DFT results

CrSe2 [P-3m1], +3% biaxial strain in the (0001) plane by rev-vdW-DF2 => total magnetic moment per atom 0.75 Bohr magnetons per atom
cobalt(II) chloride, two-dimensional crystal, uniaxial ε = +1.5% along the shortest lattice translation by PW91 => total magnetic moment per atom 1.00 Bohr magnetons per atom
TiVO4 [Pmn21] by PBE => total magnetic moment per atom 0.17 Bohr magnetons per atom
nickel(II) hexafluoroantimonate [P-1, No. 2] by LDA => total magnetic moment per atom 0.13 Bohr magnetons per atom
Ni<sub>6</sub>B<sub>2</sub>Pb<sub>5</sub> [P-62m, No. 189] by PBE => total magnetic moment per atom 0.00 Bohr magnetons per atom
BaMn<sub>2</sub>Ga<sub>2</sub>O<sub>6</sub> [I-42m, No. 121] by r²SCAN => total magnetic moment per atom 0.00 Bohr magnetons per atom
Co2NiCu [Pmm2], -3.6% biaxial strain in the (001) plane by PBEsol => total magnetic moment per atom 0.92 Bohr magnetons per atom
TiReFeNi [P4mm, No. 99] by PBE => total magnetic moment per atom 0.36 Bohr magnetons per atom
MnCoSeTe, two-dimensional crystal by PBE (remark: doubtful) => total magnetic moment per atom 0.44 Bohr magnetons per atom
FeSbSe4 [P-6m2] by rev-vdW-DF2 => total magnetic moment per atom 0.30 Bohr magnetons per atom
Ta<sub>4</sub>MnS<sub>8</sub> [P6<sub>3</sub>/mmc, No. 194], under +1.5% shear between [1-100] and [11-20] by PBEsol (remark: not the ground state) => total magnetic moment per atom 0.26 Bohr magnetons per atom
barium iron niobate [P4/mmm, No. 123], uniaxial strain ε = +2.4% along [001] by PBEsol (remark: not the ground state) => total magnetic moment per atom 0.39 Bohr magnetons per atom
Li<sub>2</sub>FeMn<sub>3</sub>O<sub>8</sub> [R-3m, No. 166] by PBE+U => total magnetic moment per atom 1.07 Bohr magnetons per atom
SbVSe<sub>4</sub> [P-6m2, No. 187], opposite spins on successive (10-10) layers by PBE+D3(BJ) => total magnetic moment per atom 0.00 Bohr magnetons per atom
AgPbCr<sub>2</sub>F<sub>9</sub> [C2/c, No. 15] by r²SCAN => total magnetic moment per atom 0.00 Bohr magnetons per atom
Hf2CoPt3Si4 [P-4m2], +3% biaxial strain in the (001) plane by PBE => total magnetic moment per atom 0.10 Bohr magnetons per atom